Calculated properties

- ordered YGa0.5Sc4.5N6 in No. 12: GGA-PBEsol (remark: doubtful: it includes the strain energy of another functional's geometry) formation energy per atom -1.8 eV/atom
- ordered In0.6Al0.4P0.6As0.4 in No. 8: GGA-PBEsol formation energy per atom -0.3 eV/atom
- InGa2Sb3Te9, sheet: PET-OMat-S (machine-learned potential) formation energy per atom -0.2 eV/atom
- NbNBr in P3m1, sheet, 1 layer: LDA (remark: doubtful: it includes the strain energy of another functional's geometry) formation energy per atom -1.1 eV/atom
- Cu5Zn in P-3m1: GGA-PBEsol formation energy per atom 0.0 eV/atom
- 2H-SnS2, 2D sheet, thickness 1 layer: r2SCAN+D3(BJ)-ATM formation energy per atom -0.5 eV/atom
- L12 Cu3Pd in Pm-3m: GGA-PBEsol formation energy per atom -0.1 eV/atom
- Hf2ZrS3Se3 in No. 8: PET-OMAD-S+D3(BJ) (machine-learned potential) formation energy per atom -1.5 eV/atom
- TaMo2SnS8 in No. 187: r²SCAN (remark: doubtful: it includes the strain energy of another functional's geometry) formation energy per atom -0.8 eV/atom
- HfZrSiGeO8 in I-4m2: SevenNet-l3i5+D3(BJ) (machine-learned potential) formation energy per atom -2.9 eV/atom
- ordered Sc0.5In0.5N in No. 10: PET-OMat-S (machine-learned potential) formation energy per atom -0.8 eV/atom
- ordered Zr0.25Ti0.75N in No. 12: RPBE (remark: doubtful: it includes the strain energy of another functional's geometry) formation energy per atom -1.5 eV/atom
- PtCoNi2Al4 in No. 99: SevenNet-l3i5 (machine-learned potential) formation energy per atom -0.7 eV/atom
- AgInSn in No. 156: r²SCAN formation energy per atom 0.1 eV/atom
- HfZrS2TeSe, sheet: AM05 (remark: doubtful: it includes the strain energy of another functional's geometry) formation energy per atom -1.3 eV/atom
- CdH2 in No. 225: r2SCAN+D3(BJ)-ATM formation energy per atom 0.5 eV/atom
- Al2InB3As6 in Cm: GGA-PBEsol formation energy per atom 0.1 eV/atom
- ordered PbSe0.75Te0.25 in No. 12: PET-OMat-S (machine-learned potential) formation energy per atom -0.5 eV/atom
- rhombohedral Bi2Se3 in No. 166: r2SCAN+D3(BJ) (remark: doubtful: it includes the strain energy of another functional's geometry) formation energy per atom -0.4 eV/atom; vs expt.: formation enthalpy = -140.2 kJ/mol, or -0.2906 eV/atom (298 K)
- NbV2Si6 in No. 21: PET-OMAD-S (machine-learned potential) formation energy per atom -0.6 eV/atom
- MoTe2 in No. 11, 2D sheet, thickness 1 layer: PBE+D3(BJ) formation energy per atom -0.1 eV/atom
- ordered NbW0.5Mo1.5 in No. 35: PET-OMat-S (machine-learned potential) formation energy per atom 0.0 eV/atom
- Pb3SnO4 in No. 25: GGA-PBE (remark: doubtful: it includes the strain energy of another functional's geometry) formation energy per atom -1.1 eV/atom
- ordered Mg0.8Zn0.2O in No. 12: WC (remark: doubtful: it includes the strain energy of another functional's geometry) formation energy per atom -2.6 eV/atom